Relaxed structures from a DFT study of a Ge vacancy near the interface of SiO2 on Ge(001)

They can include metastable forms and reference structures, such as a clean host or a free molecule. Learned potentials proposed many of the starting structures, and made any amorphous part.

A periodic cell (Ge191H8O142Si60, charge -1, net moment 1 μB), relaxed in HSE06:
401
Lattice="11.3532 11.3532 0 -11.3532 11.3532 0 -0.0758 -0.4005 28.642" pbc="T T T"
O -0.022 5.702 0.375
O -5.715 11.207 0.378
O 5.636 11.213 0.362
O -0.017 17.045 0.378
Ge -1.511 10.109 0.634
Ge 9.836 10.105 0.649
Ge -4.424 6.866 0.796
Ge -4.416 18.223 0.797
Ge -1.074 4.379 0.882
Ge -1.073 15.725 0.89
Ge 3.654 3.678 1.045
Ge 4.509 10.041 1.036
Ge -4.66 12.455 1.048
Ge 6.691 12.46 1.033
Ge 3.653 15.035 1.043
Ge 1.144 6.786 1.138
Ge -6.846 10.038 1.05
Ge -9.354 13.191 1.1
Ge 2.001 13.193 1.097
Ge 1.141 18.131 1.149
Ge -2.919 5.466 2.153
Ge -0.18 8.572 2.154
Ge -2.916 16.822 2.157
Ge -0.182 19.919 2.162
Ge 0.053 2.729 2.296
Ge -5.706 8.322 2.322
Ge 5.647 8.33 2.315
Ge -2.909 11.257 2.271
Ge 8.436 11.265 2.272
Ge 0.057 14.076 2.303
Ge 2.72 5.459 2.421
Ge -8.505 11.282 2.371
Ge 2.851 11.283 2.364
Ge -5.89 14.073 2.37
Ge 5.463 14.073 2.364
Ge 2.721 16.806 2.431
Ge -1.543 7.022 3.578
Ge 1.328 9.836 3.644
Ge -1.543 18.373 3.588
Ge 1.324 21.186 3.649
Ge 4.186 6.938 3.712
Ge -4.258 9.761 3.717
Ge 7.088 9.769 3.716
Ge -1.461 12.67 3.659
Ge 9.888 12.677 3.655
Ge -4.328 15.467 3.655
Ge 7.024 15.463 3.652
Ge 4.187 18.285 3.72
Ge 1.32 4.115 3.874
Ge -7.137 12.618 3.879
Ge 4.218 12.617 3.876
Ge 1.325 15.459 3.883
Ge -0.139 5.62 5.107
Ge -2.877 8.353 5.144
Ge 2.738 8.393 5.081
Ge -0.057 11.241 5.107
Ge 11.29 11.246 5.102
Ge -2.902 14.065 5.093
Ge 8.449 14.067 5.094
Ge -5.722 16.889 5.116
Ge 5.635 16.88 5.121
Ge -0.135 16.965 5.11
Ge -2.885 19.713 5.141
Ge 2.739 19.742 5.083
Ge -5.686 11.171 5.174
Ge 5.662 11.176 5.181
Ge -8.585 14.046 5.238
Ge 2.772 14.034 5.249
Ge -1.523 4.167 6.523
Ge -4.319 6.95 6.547
Ge 1.328 6.987 6.536
Ge 7.026 6.959 6.545
Ge -7.179 9.775 6.532
Ge -1.457 9.797 6.535
Ge 4.169 9.778 6.54
Ge -1.519 15.516 6.526
Ge 1.33 18.333 6.536
Ge -1.465 21.155 6.53
Ge 1.328 1.274 6.584
Ge -4.285 12.632 6.552
Ge 1.327 12.62 6.6
Ge 7.071 12.632 6.558
Ge -7.135 15.485 6.573
Ge 4.225 15.476 6.581
Ge -0.091 2.741 7.937
Ge 2.764 5.558 7.95
Ge -5.757 8.36 7.944
Ge -2.919 5.544 7.992
Ge -0.063 8.392 7.997
Ge 5.589 8.364 7.953
Ge -8.587 11.203 7.964
Ge -2.879 11.206 7.96
Ge 2.755 11.189 7.989
Ge 8.473 11.208 7.972
Ge -5.724 14.047 7.976
Ge 5.638 14.043 7.994
Ge -0.095 14.086 7.953
Ge -2.921 16.901 7.976
Ge 2.769 16.902 7.954
Ge -0.066 19.747 7.979
Ge -4.342 9.793 9.348
Ge 1.353 4.121 9.367
Ge -1.494 6.962 9.413
Ge 4.184 6.956 9.383
Ge 1.34 9.799 9.442
Ge 7.013 9.787 9.363
Ge -7.163 12.618 9.377
Ge 4.193 12.608 9.388
Ge -1.497 12.657 9.371
Ge 9.882 12.66 9.362
Ge -4.317 15.48 9.393
Ge 1.355 15.473 9.377
Ge 7.043 15.474 9.424
Ge -1.496 18.319 9.394
Ge 4.192 18.31 9.377
Ge 1.349 21.163 9.397
Ge -0.057 -0.086 10.797
Ge 2.772 2.699 10.788
Ge -0.052 5.528 10.813
Ge 5.598 5.53 10.796
Ge -8.567 8.395 10.778
Ge -2.947 8.395 10.803
Ge 2.78 8.364 10.822
Ge 8.421 8.39 10.808
Ge -5.731 11.203 10.793
Ge 5.6 11.179 10.816
Ge -0.102 11.261 10.818
Ge -2.925 14.036 10.803
Ge 2.768 14.026 10.801
Ge 8.472 14.033 10.814
Ge -0.058 16.894 10.799
Ge 5.599 16.894 10.818
Ge -1.439 4.071 12.236
Ge 1.369 6.946 12.232
Ge -4.367 6.994 12.249
Ge 6.998 6.96 12.227
Ge -7.179 9.819 12.223
Ge -1.583 9.876 12.209
Ge 9.826 9.88 12.177
Ge 7.04 12.599 12.202
Ge -4.395 12.677 12.23
Ge -7.091 15.394 12.199
Ge -1.466 15.429 12.191
Ge 4.199 15.435 12.209
Ge 1.378 18.342 12.176
Ge 1.403 1.264 12.258
Ge 4.184 9.768 12.269
Ge 1.346 12.63 12.262
Ge -0.095 8.463 13.517
Ge -0.037 19.857 13.5
Ge -2.92 5.502 13.56
Ge 2.837 5.46 13.577
Ge 5.631 13.988 13.62
Ge -2.931 16.82 13.552
Ge 2.784 16.882 13.575
Ge -0.029 2.639 13.707
Ge 5.572 8.34 13.72
Ge -5.802 8.43 13.696
Ge 2.726 11.162 13.691
Ge 8.403 11.222 13.703
Ge -8.427 11.324 13.728
Ge -3.029 11.263 13.697
Ge -6.009 13.779 13.744
Ge -0.076 14.036 13.695
Ge -1.472 6.972 14.844
Ge -1.44 18.323 14.78
Ge -4.344 15.291 14.879
Ge -4.291 4.071 15.005
Ge 4.158 12.607 15.048
Ge 1.312 15.572 15.049
Ge 1.494 4.032 15.069
Ge 4.156 6.871 15.112
Ge 1.32 9.712 15.121
Ge -9.936 9.816 15.078
Ge 6.976 9.774 15.141
Ge -1.52 12.613 15.12
Ge 4.115 18.321 15.064
Ge -1.497 1.25 15.151
Ge -4.591 9.987 15.177
Ge 0.41 6.062 16.184
Ge -2.797 8.543 16.237
Ge 0.363 17.543 16.194
Ge 2.243 7.789 16.325
Ge -7.966 13.98 16.322
Ge -2.598 14.408 16.349
Ge 3.017 14.36 16.292
Ge -5.809 16.564 16.323
Ge 5.444 16.679 16.316
Ge 2.224 19.224 16.326
Ge -2.641 19.803 16.254
Ge -2.564 3.049 16.404
Ge -0.379 10.896 16.487
Ge 11.039 10.888 16.493
Ge 5.53 11.232 16.532
H -1.531 15.503 16.484
H -1.479 4.121 16.552
Ge -6.295 11.624 16.631
O -1.501 9.581 16.791
O -1.383 20.883 16.815
O -7.021 15.391 16.863
O 4.213 15.534 16.853
O 6.613 12.35 17.367
O -4.906 12.434 17.422
O -3.176 7.666 17.718
O -3.083 18.995 17.747
O -5.037 5.766 17.801
O -0.446 6.009 17.752
H 2.516 8.121 17.792
O 4.61 10.416 17.833
O 2.417 13.712 17.836
O -4.875 17.021 17.777
O -0.485 17.401 17.758
H 2.534 19.516 17.793
O -8.829 13.631 17.864
O -6.927 10.557 17.955
O -2.967 14.028 18.045
O -2.991 2.717 18.099
O 5.712 8.074 18.138
O -5.706 8.228 18.087
O -0.053 -0.025 18.199
O -0.107 11.318 18.195
Si 6.949 7.063 18.444
Si -4.523 7.166 18.432
Si -4.305 13.334 18.618
Si 7.043 13.293 18.607
O 1.328 4.496 18.718
O 1.237 15.857 18.791
Si 5.184 9.371 18.933
Si -6.258 9.481 18.948
O 5.883 14.327 19.004
Si 2.288 3.262 19.108
O -5.357 14.44 19.096
Si 2.227 14.642 19.138
Si 0.205 5.563 19.156
Si 0.132 16.958 19.176
O 8.96 10.579 19.325
O -2.424 10.522 19.36
Si -0.825 10.72 19.519
Si 10.559 10.758 19.521
O 3.582 15.334 19.636
O 3.621 3.953 19.666
O 6.42 9.995 19.736
O -5.007 10.076 19.752
O 0.842 6.869 19.876
O -0.268 9.251 19.89
O -4.002 12.477 19.947
O 0.803 18.251 19.887
O -0.272 20.646 19.944
O -4.199 7.093 20.037
O -7.299 8.879 20.014
O 4.077 8.882 19.985
O 7.3 12.45 19.953
O -4.056 18.366 20.047
O -0.88 4.866 20.109
Si 5.071 15.089 20.145
O -0.988 16.309 20.125
Si -3.734 10.917 20.206
Si 7.649 10.9 20.198
Si -6.245 15.149 20.202
O 1.662 2.428 20.347
O 1.678 13.752 20.37
O 5.636 16.53 20.511
O -5.765 16.631 20.544
O -0.528 0.445 20.729
O -0.535 11.737 20.743
Si 0.522 8.183 20.763
Si 0.502 19.551 20.798
Si -4.467 5.932 21.142
O -3.213 4.933 21.243
O -1.794 14.011 21.201
Si -4.45 17.272 21.18
O -1.845 2.677 21.254
Si -1.75 4.29 21.326
O 1.877 8.887 21.302
Si -1.782 15.62 21.337
O -3.289 16.167 21.319
Si -7.951 8.394 21.39
Si 3.414 8.41 21.369
O 1.864 20.227 21.354
O 3.383 6.791 21.526
O 3.374 18.123 21.509
O 5.05 14.294 21.556
O -6.236 14.37 21.62
O 1.707 4.568 21.842
O 7.888 10.643 21.767
O -3.517 10.658 21.78
Si -0.923 1.494 21.879
Si 1.636 2.925 21.885
Si -0.924 12.814 21.869
Si 1.63 14.246 21.913
O 1.691 15.891 21.854
O -0.266 7.682 22.095
O -0.287 19.027 22.121
O 0.359 2.211 22.542
Si 2.678 5.706 22.506
Si 2.674 17.037 22.492
O -4.86 6.42 22.648
O -7.168 9.072 22.635
O 4.194 9.105 22.605
O 0.358 13.514 22.553
O -1.024 4.656 22.731
O 6.527 6.452 22.674
O -1.044 15.968 22.741
O -8.476 13.801 22.786
O 2.864 13.783 22.831
Si 4.243 14.618 22.921
Si -7.111 14.643 22.952
Si 8.203 11.42 23.146
O 9.684 12.041 23.069
O -1.705 12.051 23.063
O 3.865 4.85 23.212
Si -3.187 11.433 23.154
O 3.877 16.182 23.169
O -4.197 12.668 23.4
O 7.188 12.653 23.376
O 1.76 6.58 23.512
O 1.766 17.915 23.503
Si 0.371 7.423 23.565
O -6.503 11.5 23.58
O 4.867 11.514 23.564
Si 0.373 18.752 23.579
Si -7.002 10.01 23.939
Si 4.364 10.025 23.921
O -3.023 5.372 24.138
O 5.128 14.088 24.139
Si -1.436 5.187 24.19
Si -4.292 6.342 24.17
O 0.64 8.865 24.227
Si -5.566 12.631 24.246
Si 5.819 12.637 24.22
O -6.276 14.074 24.188
Si -1.433 16.508 24.204
O -3.015 16.72 24.167
Si -4.275 17.698 24.202
O 0.634 20.191 24.252
O -3.385 10.382 24.361
O 7.992 10.372 24.352
O -0.679 6.587 24.457
O -0.659 17.898 24.471
O -3.816 7.822 24.563
O 7.556 7.818 24.615
O -8.442 10.187 24.631
O 2.926 10.196 24.618
O -5.855 9.403 24.918
O 5.513 9.41 24.894
Si -4.254 9.262 25.128
Si 7.11 9.271 25.135
Si -9.721 9.499 25.316
Si 1.641 9.516 25.299
O -1.127 4.169 25.411
O -5.22 5.741 25.377
O -1.127 15.488 25.423
O -5.215 17.088 25.396
O -5.255 12.361 25.816
O 6.116 12.374 25.794
O -3.05 13.793 26.077
O 8.309 13.814 26.064
O 2.204 8.33 26.243
O -10.557 10.573 26.201
O 0.808 10.59 26.186
O 2.205 19.671 26.26
Si -2.146 3.709 26.584
H -1.728 7.894 26.638
Si -2.148 15.037 26.598
H -1.723 19.288 26.631
O -3.832 9.312 26.697
O 7.522 9.351 26.706
Si -4.816 4.992 26.777
Si -4.472 13.41 26.768
Si 6.889 13.424 26.754
O -5.338 14.795 26.846
O 6.019 14.806 26.834
Si -4.814 16.332 26.793
O -3.187 4.929 26.927
O -3.185 16.261 26.943
Si -2.704 8.514 27.557
Si 8.646 8.532 27.556
Si 2.438 8.358 27.832
Si -10.544 10.857 27.799
Si 0.813 10.867 27.785
Si 2.44 19.705 27.849
O -1.409 3.256 27.936
O -1.41 14.589 27.951
O 5.941 5.74 28.098
O -5.412 5.758 28.08
O -9.687 12.196 28.072
O 1.669 12.205 28.067
H 3.926 3.631 28.248
O -7.412 8.797 28.212
O 3.94 8.799 28.199
O -4.151 12.825 28.219
O 7.203 12.834 28.205
H 3.926 14.992 28.248
O 2.056 6.921 28.415
O 2.064 18.267 28.436
O -9.889 9.511 28.476
O 1.466 9.519 28.46
O -0.607 11.024 28.532
O 10.745 11.018 28.55
O -3.337 18.8 28.549
O -3.329 7.457 28.585

A periodic cell (Ge191H8O142Si60, charge -2), relaxed in HSE06:
401
Lattice="11.3532 11.3532 0 -11.3532 11.3532 0 -0.0758 -0.4005 28.642" pbc="T T T"
O -0.023 5.703 0.378
O -5.717 11.206 0.378
O 5.633 11.214 0.366
O -0.019 17.045 0.379
Ge -1.511 10.11 0.636
Ge 9.835 10.103 0.657
Ge -4.424 6.867 0.796
Ge -4.418 18.224 0.799
Ge -1.074 4.379 0.886
Ge -1.074 15.726 0.893
Ge 3.651 3.676 1.048
Ge 4.508 10.041 1.044
Ge 6.69 12.461 1.037
Ge 3.651 15.035 1.048
Ge 1.143 6.787 1.143
Ge -6.847 10.037 1.053
Ge -4.664 12.456 1.05
Ge -9.357 13.188 1.104
Ge 1.999 13.192 1.099
Ge 1.139 18.13 1.155
Ge -2.921 5.467 2.156
Ge -0.182 8.572 2.159
Ge -2.917 16.823 2.159
Ge -0.183 19.919 2.169
Ge 0.051 2.729 2.301
Ge -5.709 8.321 2.324
Ge 5.648 8.33 2.32
Ge -2.911 11.258 2.272
Ge 8.435 11.267 2.277
Ge 0.055 14.076 2.305
Ge 2.719 5.458 2.425
Ge -8.506 11.282 2.375
Ge 2.848 11.283 2.369
Ge -5.893 14.072 2.375
Ge 5.461 14.074 2.37
Ge 2.719 16.805 2.437
Ge -1.546 7.023 3.584
Ge -1.546 18.372 3.594
Ge 4.185 6.937 3.717
Ge -4.261 9.762 3.72
Ge 1.323 9.836 3.651
Ge 7.088 9.769 3.722
Ge -1.464 12.671 3.663
Ge 9.888 12.678 3.662
Ge -4.33 15.467 3.659
Ge 7.023 15.466 3.658
Ge 4.185 18.286 3.725
Ge 1.323 21.187 3.656
Ge 1.319 4.115 3.88
Ge -7.14 12.617 3.886
Ge 4.214 12.617 3.881
Ge 1.322 15.458 3.888
Ge -0.141 5.619 5.113
Ge -2.881 8.354 5.149
Ge 2.735 8.391 5.086
Ge -0.064 11.241 5.113
Ge 11.289 11.247 5.11
Ge -2.906 14.064 5.098
Ge 8.449 14.069 5.1
Ge -5.726 16.887 5.122
Ge 5.634 16.884 5.127
Ge -0.137 16.965 5.116
Ge -2.887 19.713 5.148
Ge 2.738 19.743 5.09
Ge -5.689 11.17 5.181
Ge 5.661 11.177 5.186
Ge -8.588 14.044 5.246
Ge 2.768 14.035 5.255
Ge -1.522 4.166 6.532
Ge 1.326 6.984 6.544
Ge -7.183 9.777 6.542
Ge -1.466 9.8 6.544
Ge 4.166 9.778 6.542
Ge -1.524 15.516 6.531
Ge 1.328 18.334 6.542
Ge -1.466 21.154 6.537
Ge 1.327 1.272 6.595
Ge -4.325 6.956 6.558
Ge 7.023 6.957 6.55
Ge -4.29 12.633 6.56
Ge 1.319 12.622 6.607
Ge 7.072 12.633 6.564
Ge -7.137 15.483 6.581
Ge 4.221 15.478 6.585
Ge -0.09 2.741 7.95
Ge -2.92 5.546 7.996
Ge 2.761 5.552 7.961
Ge -5.762 8.364 7.959
Ge -0.068 8.393 8
Ge 5.584 8.365 7.955
Ge -8.59 11.203 7.981
Ge -2.891 11.206 7.974
Ge 2.752 11.192 7.99
Ge 8.477 11.212 7.979
Ge -5.731 14.044 7.987
Ge 5.639 14.047 7.995
Ge -0.106 14.085 7.963
Ge -2.925 16.9 7.984
Ge 2.769 16.904 7.959
Ge -0.065 19.75 7.987
Ge 1.36 4.109 9.387
Ge -1.497 6.963 9.419
Ge 4.182 6.957 9.387
Ge -4.36 9.806 9.372
Ge 1.335 9.803 9.44
Ge 7.011 9.789 9.36
Ge -7.167 12.619 9.397
Ge 4.192 12.612 9.387
Ge -1.515 12.662 9.387
Ge 9.892 12.652 9.377
Ge -4.323 15.479 9.402
Ge 1.349 15.474 9.377
Ge 7.043 15.475 9.429
Ge -1.498 18.32 9.396
Ge 4.182 18.314 9.388
Ge 1.345 21.158 9.412
Ge -0.037 -0.074 10.823
Ge 2.762 2.676 10.826
Ge -0.051 5.528 10.815
Ge 5.592 5.53 10.803
Ge -8.562 8.399 10.797
Ge -2.955 8.395 10.805
Ge 2.776 8.369 10.819
Ge 8.42 8.398 10.806
Ge -5.77 11.191 10.835
Ge 5.602 11.186 10.814
Ge -0.107 11.261 10.818
Ge -2.954 14.03 10.832
Ge 2.766 14.029 10.799
Ge 8.478 14.034 10.815
Ge -0.063 16.892 10.801
Ge 5.598 16.898 10.82
Ge -1.427 4.065 12.241
Ge 1.369 6.952 12.231
Ge 7 6.968 12.22
Ge -1.591 9.878 12.207
Ge 9.828 9.878 12.173
Ge 7.046 12.601 12.202
Ge -7.093 15.398 12.212
Ge -1.475 15.431 12.192
Ge 4.195 15.439 12.209
Ge 1.364 18.343 12.176
Ge -4.374 6.998 12.258
Ge -7.257 9.849 12.276
Ge 4.182 9.776 12.26
Ge -9.891 12.543 12.323
Ge 1.344 12.632 12.257
Ge -4.439 12.677 12.272
Ge -0.103 8.464 13.512
Ge -0.044 19.861 13.511
Ge -2.913 5.503 13.552
Ge 2.838 5.476 13.578
Ge 5.632 13.992 13.614
Ge -2.919 16.846 13.555
Ge 2.778 16.886 13.573
Ge 0 2.625 13.691
Ge -5.819 8.442 13.684
Ge 5.574 8.354 13.706
Ge 2.724 11.164 13.688
Ge 8.416 11.229 13.704
Ge -3.042 11.255 13.698
Ge -0.08 14.034 13.69
Ge -6.006 13.841 13.82
Ge -8.284 11.423 13.918
Ge -1.469 6.969 14.848
Ge -1.435 18.331 14.779
Ge -4.312 15.339 14.882
Ge -4.289 4.076 14.996
Ge -9.915 9.82 15.017
Ge 4.161 12.608 15.042
Ge 1.307 15.569 15.044
Ge -1.47 1.253 15.15
Ge 1.519 4.021 15.066
Ge 4.168 6.889 15.106
Ge 1.316 9.711 15.113
Ge 6.982 9.776 15.13
Ge -1.527 12.608 15.106
Ge 4.109 18.328 15.063
Ge -4.602 9.987 15.182
Ge 0.422 6.049 16.168
Ge -2.805 8.541 16.224
Ge 0.365 17.541 16.189
Ge 2.244 7.789 16.314
Ge -7.868 14.042 16.276
Ge -2.581 14.412 16.34
Ge 3.014 14.357 16.285
Ge -5.771 16.614 16.331
Ge 5.438 16.68 16.304
Ge 2.204 19.238 16.307
Ge -2.635 19.809 16.252
Ge -2.558 3.051 16.388
H -1.484 4.133 16.539
Ge -0.387 10.891 16.474
Ge 5.538 11.231 16.523
H -1.488 15.476 16.499
Ge -0.282 22.223 16.47
Ge -6.326 11.631 16.596
O -1.512 9.581 16.792
O 4.217 15.523 16.843
O -1.406 20.913 16.812
O -7.003 15.48 16.899
O 6.633 12.332 17.368
O -4.935 12.443 17.413
O -0.428 6.007 17.746
O -3.188 7.662 17.707
O -5.048 5.759 17.799
H 2.514 8.13 17.781
O 4.611 10.43 17.832
O -8.769 13.663 17.81
O 2.425 13.712 17.838
O -4.837 17.058 17.79
O -0.485 17.397 17.756
O -3.061 19.039 17.773
H 2.516 19.516 17.777
O -6.937 10.554 17.933
O -2.949 13.995 18.029
O -3.001 2.74 18.087
O -5.721 8.22 18.076
O -0.044 -0.036 18.186
O 5.729 8.099 18.155
O -0.108 11.313 18.184
Si -4.534 7.162 18.419
Si 6.973 7.098 18.462
Si -4.304 13.33 18.596
Si 7.051 13.292 18.597
O 1.39 4.533 18.695
O 1.224 15.841 18.803
Si 5.183 9.393 18.939
Si -6.268 9.483 18.924
O 5.865 14.297 18.997
Si 2.324 3.271 19.063
Si 0.24 5.568 19.142
O -5.312 14.475 19.086
Si 2.235 14.642 19.137
Si 0.127 16.954 19.173
O 8.96 10.564 19.319
O -2.427 10.523 19.357
Si -0.828 10.722 19.508
Si 10.56 10.75 19.5
O 3.586 15.358 19.624
O 3.646 3.919 19.698
O -5.01 10.069 19.729
O 6.406 10.028 19.757
O 0.854 6.881 19.872
O -0.272 9.258 19.897
O -4.017 12.475 19.932
O 0.804 18.242 19.89
O -0.268 20.641 19.936
O -4.213 7.092 20.027
O -7.304 8.889 20.005
O 4.073 8.897 19.986
O 7.334 12.466 19.95
O -0.827 4.85 20.104
Si 5.067 15.074 20.137
O -0.998 16.316 20.125
O -4.04 18.398 20.069
Si -3.746 10.916 20.19
Si 7.659 10.911 20.196
Si -6.206 15.162 20.197
O 1.644 2.438 20.281
O 1.712 13.743 20.377
O 5.669 16.492 20.522
O -5.76 16.66 20.531
O -0.535 0.438 20.713
O -0.538 11.749 20.726
Si 0.524 8.188 20.762
Si 0.502 19.547 20.792
Si -4.447 5.928 21.133
O -3.167 4.961 21.228
O -1.808 14.017 21.196
Si -4.449 17.292 21.184
O -1.83 2.684 21.251
Si -1.715 4.296 21.316
O 1.877 8.893 21.309
Si -1.79 15.626 21.335
O -3.294 16.181 21.327
Si -7.948 8.392 21.378
Si 3.415 8.416 21.367
O 1.864 20.218 21.354
O 3.386 6.797 21.522
O 5.015 14.268 21.543
O 3.382 18.119 21.493
O -6.155 14.397 21.626
Si 1.654 2.921 21.822
O 1.716 4.566 21.814
O -3.537 10.661 21.768
O 7.906 10.653 21.765
O 1.692 15.889 21.85
Si -0.907 1.494 21.861
Si -0.934 12.819 21.855
Si 1.631 14.244 21.915
O -0.262 7.68 22.093
O -0.288 19.028 22.119
O 0.391 2.202 22.505
Si 2.682 5.699 22.488
O 0.349 13.518 22.54
Si 2.68 17.037 22.478
O -4.842 6.414 22.64
O -7.166 9.061 22.628
O 4.198 9.106 22.605
O -1 4.654 22.731
O 6.524 6.462 22.682
O -8.438 13.788 22.691
O -1.048 15.965 22.74
O 2.848 13.789 22.861
Si -7.088 14.641 22.921
Si 4.235 14.613 22.918
O -1.714 12.049 23.045
Si -3.196 11.432 23.14
Si 8.222 11.429 23.142
O 9.702 12.054 23.064
O 3.866 4.84 23.194
O 3.883 16.182 23.157
O -4.202 12.667 23.403
O 7.201 12.658 23.374
O 1.762 6.563 23.502
O 1.775 17.918 23.491
Si 0.38 7.416 23.561
O -6.499 11.486 23.579
O 4.874 11.52 23.557
Si 0.378 18.75 23.573
Si -6.997 9.995 23.934
Si 4.374 10.03 23.918
O -3.01 5.363 24.131
O 5.138 14.092 24.128
Si -1.423 5.183 24.188
Si -4.277 6.335 24.162
O 0.659 8.857 24.224
Si -5.574 12.625 24.245
Si 5.828 12.642 24.212
O -6.299 14.059 24.183
Si -1.431 16.507 24.204
O -3.013 16.728 24.17
Si -4.272 17.707 24.206
O -3.385 10.378 24.346
O 8.011 10.38 24.349
O 0.637 20.186 24.251
O -0.671 6.586 24.458
O -0.647 17.891 24.469
O -3.8 7.815 24.558
O 7.567 7.826 24.617
O -8.434 10.172 24.633
O 2.939 10.198 24.623
O -5.848 9.386 24.909
O 5.528 9.421 24.888
Si -4.246 9.254 25.118
Si 7.125 9.282 25.132
Si -9.717 9.492 25.317
Si 1.653 9.512 25.298
O -1.118 4.166 25.411
O -5.209 5.739 25.37
O -1.13 15.485 25.423
O -5.212 17.099 25.4
O -5.26 12.36 25.815
O 6.122 12.378 25.787
O -3.053 13.79 26.079
O 8.315 13.813 26.066
O 2.217 8.328 26.244
O -10.55 10.569 26.2
O 0.816 10.586 26.183
O 2.202 19.663 26.264
Si -2.139 3.708 26.584
H -1.723 7.892 26.642
Si -2.15 15.035 26.599
H -1.717 19.297 26.635
O -3.823 9.313 26.686
O 7.533 9.364 26.704
Si -4.809 4.993 26.773
Si -4.478 13.411 26.766
Si 6.893 13.425 26.753
O -5.341 14.798 26.835
O 6.024 14.808 26.829
Si -4.815 16.334 26.795
O -3.18 4.93 26.923
O -3.187 16.258 26.944
Si -2.701 8.515 27.556
Si 8.647 8.537 27.559
Si 2.441 8.355 27.836
Si -10.545 10.853 27.799
Si 0.816 10.864 27.783
O -1.406 3.257 27.938
Si 2.439 19.701 27.853
O -1.41 14.59 27.951
O 5.938 5.734 28.103
O -5.407 5.76 28.073
O -9.69 12.193 28.074
O 1.67 12.203 28.067
O -7.414 8.799 28.211
O 3.943 8.795 28.206
O -4.161 12.83 28.22
O 7.198 12.832 28.204
H 3.923 3.627 28.25
H 3.924 14.993 28.252
O 2.054 6.919 28.416
O 2.066 18.265 28.442
O -9.892 9.507 28.476
O 1.467 9.517 28.459
O -0.607 11.021 28.523
O 10.741 11.013 28.543
O -3.347 18.795 28.532
O -3.334 7.462 28.581
